* calcium cobalt fluoride CaCoF₅ (space group C2/m): r²SCAN cell volume per atom 15 Å³/atom
* Nb5Au3 (space group P4/mmm): HSE06 cell volume per atom 17 Å³/atom
* intermetallic NiZn₇ (space group Fm-3m), (111) in-plane biaxial strain of -3.6%: PBEsol cell volume per atom 13 Å³/atom
* Ga₇P₄Sb₃ (space group R3m), (11-20) in-plane biaxial strain of +0.75%: PBEsol cell volume per atom 24 Å³/atom